First-principles data

When monoclinic WZrBi2O8 (C2) is calculated with PBEsol, the smallest first-neighbour distance of zirconium is 2.002 Å and the largest Zr–ligand distance in the first coordination shell is 2.275 Å.
When tetragonal Hf2PbSrO6 (P4/mmm) is calculated with SevenNet-l3i5 (machine-learned potential), the incompressibility is 164 GPa.